First-principles data

r²SCAN+rVV10 predicts that a top Hf atom (originally bonded to 6 F; already out on the surface, 6.3 Å from its lattice site) carrying 2 NMe3 on fluorinated monoclinic HfO2(-111), with 18.3 F per nm² (in a rebuilt form of the surface, 1.31 nm² cell) (remark: includes a rearrangement of the surface; the surface has many rebuilt forms, and lower ones may exist; the surface is metastable, as it has a lower form) has a Bader charge of the Hf atom of 2.80 e, a total Bader charge of the ligands of 0.32 e, an outward displacement of the Hf atom of -0.04 Å, a length of the Hf atom's shortest bond to the surface of 2.12 Å and a number of the Hf atom's remaining bonds to the surface of 3.